Calculations on a slab model of the orthorhombic Pca21 Hf0.5Zr0.5O2 (011) surface (free-standing, 8 cation layers) (polar axis c, Hf and Zr in alternate planes, with 1 × (O²⁻ added on the positive face and O²⁻ taken off on the negative face) per 37 Å² cell) with PBEsol on r2SCAN+rVV10 geometries (remark: not checked against measurements; includes the effect of the field from its faces' net charge; the bare film is only metastable; it may have no barrier to the lower form; only metastable) yield a total-energy difference from the pristine slab per charge pair introduced at the surfaces (negative = stabilizing) of 0.085 eV. With r2SCAN on r2SCAN+rVV10 geometries, we obtain for a slab model of the orthorhombic Pca21 ZrO2 (001) surface (free-standing, 6 cation layers) (polar axis c, with 1 × (OH⁻ added on the positive face and H⁺ added on the negative face) per 27 Å² cell) (remark: not checked against measurements; rough, as the bare film leaves this phase) an E_ads per charge pair put on the faces of the bare film by taking up H2O (negative if favourable) of -0.649 eV.